Relaxed structures from a DFT study of interstitial O near the interface of GeO2 on Ge(001)

They can include metastable forms and reference structures, such as a clean host or a free molecule. Learned potentials proposed many of the starting structures, and made any amorphous part.

A periodic cell (Ge248H12O127, charge -2), relaxed in HSE06:
387
Lattice="11.3532 11.3532 0 -11.3532 11.3532 0 0.4811 -0.3806 28.5721" pbc="T T T"
H -7.057 9.31 0.046
H 4.299 9.298 0.065
O 5.031 16.119 0.143
O -6.353 16.204 0.131
O -5.557 11.943 0.56
O 5.762 11.885 0.591
O -2.766 8.232 0.822
O -8.201 14.195 0.833
O 3.148 14.163 0.849
O -2.784 19.594 0.799
H -0.227 5.434 1.018
H -0.183 16.787 1.023
Ge 2.005 7.425 1.327
Ge -4.147 12.719 1.319
Ge 7.16 12.704 1.33
Ge 2.01 18.781 1.29
Ge -1.604 20.838 1.311
Ge -1.587 9.468 1.358
Ge -9.388 13.014 1.439
Ge -7.505 9.169 1.483
Ge 3.846 9.163 1.504
Ge 1.958 12.988 1.456
Ge -7.082 15.389 1.519
Ge 4.261 15.359 1.538
Ge -1.162 15.724 1.529
Ge -1.188 4.37 1.552
Ge -3.895 7.112 1.671
Ge -3.9 18.469 1.66
Ge 0.185 8.383 2.703
Ge -8.305 11.182 2.7
Ge -2.757 11.193 2.664
Ge 3.041 11.166 2.727
Ge 8.591 11.196 2.653
Ge 2.927 16.987 2.746
Ge 0.184 19.753 2.655
Ge 0.17 2.75 2.753
Ge 2.934 5.633 2.769
Ge -5.622 8.363 2.845
Ge -5.446 14.14 2.83
Ge 0.168 14.097 2.755
Ge 5.732 8.357 2.86
Ge 5.887 14.122 2.858
Ge -2.621 5.593 3.05
Ge -2.611 16.947 3.024
Ge -9.836 9.885 4.135
Ge -1.285 12.611 4.09
Ge 10.068 12.613 4.081
Ge 1.541 4.188 4.197
Ge -4.174 9.86 4.171
Ge 1.516 9.873 4.17
Ge 7.184 9.862 4.172
Ge -6.864 12.603 4.154
Ge 4.478 12.591 4.18
Ge 1.543 15.544 4.188
Ge -4.104 4.156 4.321
Ge 4.398 6.908 4.281
Ge -1.144 7.03 4.296
Ge -4.094 15.517 4.311
Ge 4.399 18.26 4.255
Ge -1.137 18.396 4.263
Ge -8.332 14.074 5.53
Ge 3.014 14.079 5.536
Ge -2.638 2.684 5.599
Ge -8.385 8.425 5.552
Ge 2.964 8.418 5.592
Ge -2.685 8.457 5.575
Ge 0.107 11.257 5.602
Ge -2.639 14.041 5.598
Ge -2.675 19.808 5.565
Ge 0.111 22.609 5.583
Ge 0.204 5.572 5.702
Ge 5.855 11.245 5.673
Ge -5.501 11.252 5.66
Ge -5.534 16.897 5.71
Ge 0.206 16.938 5.68
Ge 5.808 16.902 5.702
Ge -1.248 4.125 7.035
Ge -4.085 7.019 7.007
Ge -6.951 9.809 7.003
Ge -1.29 9.843 7.044
Ge 4.407 9.813 7.025
Ge -9.781 12.679 6.958
Ge -4.061 12.657 7.048
Ge 1.57 12.686 6.967
Ge -1.24 15.488 7.021
Ge -4.073 18.374 7.005
Ge 1.626 18.366 7.047
Ge -1.282 21.201 7.031
Ge 1.613 6.997 7.08
Ge 7.295 12.662 7.053
Ge -6.954 15.45 7.057
Ge 4.398 15.46 7.054
Ge 0.191 2.721 8.441
Ge -2.681 5.579 8.408
Ge -5.505 8.417 8.438
Ge 0.146 8.409 8.446
Ge 5.855 8.41 8.441
Ge -8.37 11.251 8.382
Ge 2.981 11.262 8.394
Ge 0.188 14.085 8.44
Ge -2.668 16.931 8.402
Ge 0.167 19.768 8.421
Ge 3.019 5.556 8.484
Ge -2.672 11.253 8.495
Ge 8.688 11.251 8.488
Ge -5.499 14.059 8.451
Ge 5.853 14.071 8.45
Ge 3.015 16.926 8.467
Ge -4.087 4.176 9.834
Ge -9.759 9.838 9.823
Ge 1.595 9.831 9.822
Ge -6.952 12.637 9.825
Ge 4.405 12.659 9.828
Ge -4.079 15.521 9.819
Ge -1.242 18.336 9.822
Ge -1.22 1.316 9.88
Ge 1.586 4.13 9.887
Ge -6.897 6.987 9.869
Ge -1.276 6.974 9.852
Ge 4.462 6.982 9.87
Ge -4.107 9.826 9.892
Ge 7.253 9.833 9.882
Ge -1.217 12.669 9.874
Ge 1.594 15.503 9.874
Ge -2.647 2.785 11.244
Ge 3.034 8.436 11.245
Ge 8.71 8.394 11.248
Ge -2.642 14.136 11.235
Ge 0.21 -0.121 11.279
Ge 3.036 2.703 11.284
Ge 5.872 5.542 11.271
Ge -5.501 5.552 11.291
Ge 0.15 5.565 11.269
Ge -8.32 8.444 11.251
Ge -2.673 8.399 11.296
Ge -5.56 11.248 11.279
Ge 0.207 11.228 11.265
Ge 5.779 11.24 11.264
Ge 3.024 14.078 11.283
Ge 0.154 16.919 11.262
Ge 1.609 6.991 12.607
Ge 7.299 6.971 12.647
Ge -4.125 12.74 12.579
Ge 7.21 12.738 12.564
Ge 1.609 18.354 12.611
Ge 1.635 1.27 12.716
Ge 4.445 4.132 12.695
Ge -1.245 4.159 12.731
Ge -4.112 6.975 12.71
Ge -1.188 9.793 12.679
Ge 4.405 9.838 12.747
Ge 10.142 9.808 12.668
Ge 1.66 12.6 12.686
Ge -1.231 15.506 12.721
Ge 4.441 15.492 12.726
Ge -6.957 9.847 12.762
Ge -2.691 11.312 13.887
Ge 8.633 11.314 13.891
Ge 3.054 5.629 14.031
Ge 5.824 8.306 14.048
Ge 0.225 14.011 14.044
Ge 0.238 2.712 14.097
Ge -2.679 5.6 14.142
Ge -5.547 8.386 14.143
Ge 0.309 8.41 14.104
Ge -5.461 14.099 14.129
Ge 5.857 14.05 14.15
Ge -2.671 16.939 14.117
Ge 2.978 16.949 14.071
Ge 0.252 19.732 14.091
Ge 2.927 11.17 14.254
Ge -8.34 11.261 14.271
Ge 7.3 9.817 15.257
Ge -4.004 9.863 15.328
Ge -1.253 12.587 15.383
Ge 10.068 12.62 15.369
Ge 1.648 4.206 15.451
Ge -1.163 6.999 15.467
Ge 4.159 7.237 15.528
Ge 1.63 15.448 15.451
Ge -1.164 18.308 15.499
Ge -4.093 4.166 15.56
Ge 4.481 12.568 15.589
Ge -6.819 12.673 15.632
Ge -4.107 15.577 15.578
Ge 4.286 18.383 15.589
Ge 1.559 21.133 15.683
Ge 1.762 9.545 15.796
Ge 9.177 8.931 16.513
Ge -2.113 8.961 16.562
Ge -0.287 10.735 16.645
Ge 10.891 10.76 16.688
Ge -2.393 14.259 16.748
Ge -2.401 2.897 16.801
Ge -0.021 5.325 16.836
Ge 5.572 5.629 16.77
Ge 5.998 11.085 16.837
Ge 0.014 16.618 16.835
Ge 3.35 3.128 16.877
Ge -5.314 11.168 16.873
Ge 3.341 14.358 16.877
Ge 5.629 16.812 16.875
Ge 2.967 19.767 17.234
O -1.23 4.103 17.273
O -1.23 15.458 17.299
O 4.495 4.357 17.447
O 4.489 15.585 17.472
Ge 2.427 7.549 17.629
H 6.928 11.96 17.684
H -4.426 12.002 17.797
O 6.377 6.482 18.13
O -2.869 8.621 18.141
O 8.504 8.778 18.148
H 0.488 5.742 18.199
O -5.036 6.421 18.204
H 0.643 17.016 18.151
O 3.787 8.48 18.312
Ge -6.672 9.774 18.344
O 10.85 11.428 18.344
O -0.388 11.493 18.282
O -2.873 13.533 18.304
O 2.587 2.511 18.353
O 8.498 13.564 18.378
O 2.561 13.787 18.363
Ge 4.94 9.727 18.553
O 2.179 18.792 18.566
O -7.411 11.113 19.236
O 1.959 6.924 19.349
O 4.14 11.104 19.327
O -0.573 18.818 19.283
O -4.59 15.283 19.54
O -5.932 8.757 19.598
O 0.999 9.515 19.62
O 6.761 15.299 19.598
Ge -2.073 19.671 19.63
Ge -5.077 7.249 19.743
Ge 6.472 7.229 19.701
Ge -2.213 8.383 19.731
O 5.999 8.908 19.717
O 1.166 21.056 19.744
O -0.811 7.352 19.778
Ge -0.246 10.72 19.821
Ge -3.1 14.385 19.794
Ge 1.035 19.32 19.786
Ge 11.113 10.73 19.906
Ge 8.272 14.434 19.862
Ge 2.627 2.999 20.019
Ge 2.633 14.287 20.024
Ge 0.825 7.873 20.2
O -1.703 15.34 20.191
O -1.726 4.094 20.26
O 3.867 4.188 20.277
O 3.86 15.496 20.259
O 1.103 3.728 20.398
O -1.724 9.941 20.376
O 1.132 15.059 20.427
O -3.237 18.63 20.368
O -3.537 7.579 20.51
O 9.775 9.758 20.503
Ge -5.828 15.813 20.669
Ge 5.497 15.787 20.718
O -5.789 6.159 20.927
O 5.677 6.181 20.879
Ge -7.387 11.611 20.889
O 0.295 11.916 20.944
O 0.152 0.679 20.957
Ge 4.034 11.6 20.971
O -8.476 12.954 21.034
O 2.927 12.932 21.073
O -3.339 13.283 21.126
O 8.047 13.335 21.2
Ge -0.347 3.948 21.317
O -5.773 12.085 21.344
Ge -0.37 15.168 21.291
O 5.628 12.077 21.488
O 1.262 18.836 21.452
O 1.014 7.939 21.934
O -7.833 10.261 21.891
O 3.531 10.258 21.955
Ge -4.796 13.316 22.084
O -5.467 14.927 22.14
O -0.279 5.444 22.159
Ge 6.596 13.338 22.169
O 5.879 14.932 22.197
O -0.4 16.642 22.181
O -0.641 13.949 22.499
Ge -0.096 1.101 22.622
O -0.613 2.756 22.555
O -5.686 8.406 22.626
O 5.653 8.398 22.623
Ge -0.013 12.329 22.598
Ge 0.418 18.034 22.763
Ge 0.371 6.772 23.038
Ge -6.936 9.524 23.179
Ge 4.431 9.513 23.237
O -1.131 11.186 23.245
O 10.071 11.378 23.255
O 3.382 2.892 23.635
O -0.936 18.86 23.557
O 1.303 0.992 23.664
O 1.371 12.332 23.664
O -4.405 12.93 23.724
O 3.417 14.26 23.663
O -3.681 17.757 23.724
O -3.73 6.355 23.814
Ge -5.285 7.171 23.82
Ge 6.09 7.164 23.798
O -1.024 7.484 23.83
O 6.992 12.958 23.81
O 1.673 17.647 23.919
H 3.861 3.633 24.019
O 4.642 6.15 24.031
O 4.618 17.514 24.002
O 1.674 6.286 24.103
O -8.137 8.659 24.103
H 3.886 15.001 24.055
O 3.255 8.649 24.197
O -6.309 10.828 24.153
O 5.062 10.829 24.197
O -3.419 10.408 24.542
Ge 2.092 2.238 24.592
O 7.938 10.422 24.643
Ge -4.781 11.492 24.619
Ge 2.105 13.608 24.593
Ge -2.134 18.068 24.586
Ge 3.146 18.335 24.567
Ge 3.192 6.972 24.661
Ge 6.575 11.511 24.677
Ge -2.225 6.621 24.755
O 0.953 3.505 24.937
Ge -1.804 11.056 24.852
Ge 9.548 11.103 24.898
O 0.942 14.874 24.865
O -1.342 16.608 25.138
O -1.387 5.149 25.191
O -5.349 8.226 25.224
O 6.033 8.227 25.195
O 10.495 9.805 25.558
H -1.804 12.371 25.608
O -1.022 9.768 25.714
H 9.559 12.349 25.76
Ge -0.13 4.274 26.039
O -8.558 12.856 26.007
O 2.779 12.911 26.045
Ge -0.131 15.662 25.97
O -2.619 19.008 25.993
O -2.717 7.515 26.176
O -4.906 12.023 26.279
O 6.412 12.041 26.334
O 3.05 18.122 26.298
O 3.119 6.75 26.396
O 1.616 10.28 26.427
Ge 7.104 8.018 26.534
O -9.653 10.18 26.509
Ge -4.346 7.985 26.61
O -0.98 14.369 26.797
O -0.96 2.979 26.88
O 0.49 7.766 26.947
Ge 0.156 9.47 26.93
Ge 0.163 20.811 26.899
O 0.43 19.097 26.964
Ge -8.7 11.507 27.079
Ge 2.637 11.524 27.07
O 0.846 5.126 27.22
O 0.857 16.464 27.177
O 6.432 6.601 27.281
O -5.075 6.613 27.389
O 4.17 10.761 27.43
Ge 1.711 17.988 27.439
Ge 1.728 6.636 27.478
O -4.481 9.46 27.524
O 6.887 9.454 27.5
O -7.151 10.798 27.451
Ge -5.418 10.955 27.545
Ge 5.907 10.925 27.561
O -3.24 4.37 27.667
O -3.252 15.676 27.685
Ge -1.991 14.576 28.22
Ge -2.032 3.227 28.252
O 10.791 9.934 28.419
Ge -4.402 16.762 28.448
Ge -4.424 5.396 28.473
O -0.469 9.912 28.501
O -9.565 12.02 28.502
O 1.789 11.989 28.519
O -2.715 13.003 28.555
O 8.551 13.026 28.557
